Calculated properties

According to SCAN, trigonal Nb2Pb4O9 in No. 164 (under 8 GPa pressure) has an electron effective mass of 0.57 electron masses.
At the r2SCAN level, orthorhombic AlGaN2 in No. 31 shows an electron effective mass of 0.25 electron masses.
As measured, TiO2 (anatase, I41/amd) has an electron mass of 1 m_e (single crystal). According to PBE, cubic titanium(IV) oxide in No. 227 has an electron effective mass of 0.94 electron masses.
According to GFN1-xTB (tight binding), hexagonal MoWS4 in No. 187 (under biaxial strain of +1.2% in the (0001) plane) (remark: doubtful: it relaxed to a cell whose proportions differ from the given one's by over 8%) has an electron effective mass of 0.81 electron masses.
At the PBEsol level, an isolated sheet of tin(II) oxide shows an electron effective mass of 0.92 electron masses.
At the PBEsol level, orthorhombic ZnCd3Te2Se2 in No. 38 shows an electron effective mass of 0.05 electron masses.
At the PBEsol level, monoclinic hafnium zirconate in No. 4 (under biaxial strain of +3.6% in the (010) plane) (remark: doubtful) shows an electron effective mass of 2.44 electron masses.
At the PBEsol level, GeTeO4 in Cmmm shows an electron effective mass of 0.87 electron masses.
According to r2SCAN, hexagonal NaK5S3 in No. 189 has an electron effective mass of 0.35 electron masses.
At the LDA level, tetragonal Sn2Cs2Cl3Br3 in No. 99 (under biaxial strain of +0.8% in the (110) plane) shows an electron effective mass of 0.39 electron masses.
At the PBEsol level, orthorhombic Ba5P4 in No. 62 (+1.6% [001] uniaxial strain, lateral dimensions fixed) (remark: doubtful) shows an electron effective mass of 1.45 electron masses.
At the PW91 level, orthorhombic AlGa3P4 in No. 38 (under biaxial strain of -2% in the (001) plane) shows an electron effective mass of 0.34 electron masses.
At the PBEsol level, orthorhombic Zn3O2S in No. 44 (under 6 GPa pressure) shows an electron effective mass of 0.13 electron masses.
At the TPSS level, rhombohedral Ni2BaSb2O8 in No. 146 shows an electron effective mass of 0.37 electron masses.
At the PBEsol level, an isolated sheet of WSeTe (+2% in-plane uniaxial strain perpendicular to the shortest lattice vector) shows an electron effective mass of 0.32 electron masses.
At the r2SCAN level, trigonal HfSiC2 in No. 156 (remark: doubtful) shows an electron effective mass of 0.74 electron masses.
According to PBEsol, hexagonal Sc5GaN6 in No. 187 (+3% [0001] uniaxial strain) has an electron effective mass of 0.53 electron masses.
At the PBE+D3(BJ) level, trigonal Ga3InSe2S2 in No. 156 ((0001) biaxial strain, ε∥ = +3%, ε⊥ = 0) shows an electron effective mass of 0.11 electron masses.
At the r2SCAN level, tetragonal Hf2N2O in No. 139 (remark: doubtful) shows an electron effective mass of 0.34 electron masses.
According to PBEsol, monoclinic Ge3Si3N8 in No. 6 (+1.5% [100] uniaxial strain) has an electron effective mass of 0.36 electron masses.
At the r2SCAN level, Ba2LaNbO6 in Pmm2 shows an electron effective mass of 1.50 electron masses.
At the LDA level, tetragonal Li3AgH8N4 in No. 82 shows an electron effective mass of 0.51 electron masses.
Measurements on Si3N4 (amorphous) find an electron mass of 0.5 m_e (film, approximate value). At the GLLB-SC level, β-trisilicon tetranitride in No. 176 (under +1.5% shear between [11-20] and [1-100]) shows an electron effective mass of 0.42 electron masses.
According to PBEsol, monoclinic ZnCdMg2O4 in No. 6 (under +2.25% shear between [001] and [010]) has an electron effective mass of 0.22 electron masses.
According to PBE+D3(BJ), rocksalt magnesium monosulfide (under biaxial strain of +2.25% in the (111) plane) has an electron effective mass of 0.35 electron masses.
At the r2SCAN+SOC level, tetragonal InSc2YN4 in No. 139 (using the YSc2GaN4 cell parameters) shows an electron effective mass of 0.35 electron masses.
At the r2SCAN+rVV10 level, orthorhombic antimony sulfide bromide in No. 62 shows an electron effective mass of 0.41 electron masses.
According to PBEsol, LaScSi2O7 in C2 (on the lattice of LaLuSi2O7) has an electron effective mass of 2.36 electron masses.
At the r2SCAN+rVV10 level, Hf2S3Se in P3m1 shows an electron effective mass of 0.60 electron masses.
At the PBEsol level, monoclinic GeSiO4 in No. 14 (+1.5% [001] uniaxial strain) shows an electron effective mass of 0.35 electron masses.
In the lab, unstrained AlSb (F-43m) shows an electron mass of 0.3 m_e (mean value). At the PBE+D3 level, wurtzite aluminium antimonide in No. 186 (under biaxial strain of +2.25% in the (0001) plane) shows an electron effective mass of 0.15 electron masses.
At the r2SCAN level, orthorhombic Al2GaN3 in No. 21 shows an electron effective mass of 0.30 electron masses.